Computed values

When Mo3Ru2 (R-3m) is calculated with HSE06, the calculated band-gap energy is 0.00 eV. We ran sX-LDA on AgCNO (Pm) and found that its calculated band-gap energy is 3.24 eV. When Al4LaOs (Pmma) (+1.2% biaxial strain in the (010) plane) is calculated with HSE06, the calculated band-gap energy is 0.00 eV. When Co2Ga4NiY (R-3m) is calculated with HSE06, the calculated band-gap energy is 0.00 eV. When CoPt2Sc3 (P4/mmm) (at 8 GPa) is calculated with PBEsol+SOC, the calculated band-gap energy is 0.00 eV. When Cu2Ge (P4/nmm) is calculated with r²SCAN, the calculated band-gap energy is 0.00 eV. We ran DD-RSH-CAM on H2La2STe (P-3m1) (+3% uniaxial strain along [1-100], other dimensions held) and found that its calculated band-gap energy is 2.58 eV. When AlAsO4 (Cmcm) (on the lattice of AlNbO4) is calculated with sX-LDA, the calculated band-gap energy is 3.85 eV. We ran HSE06+D3(BJ) on Se3SnTeV (Pm) and found that its calculated band-gap energy is 0.00 eV. When Co2NiTi (P4/mmm) (at 2.5 GPa) is calculated with rMS-RPBEl, the calculated band-gap energy is 0.00 eV. When CGaTi2 (R3m) (+2% uniaxial strain along [1-100]) is calculated with HISS+SOC, the calculated band-gap energy is 0.00 eV. When KNbS2 (P-6m2) is calculated with r2SCANh+SOC, the calculated band-gap energy is 1.41 eV.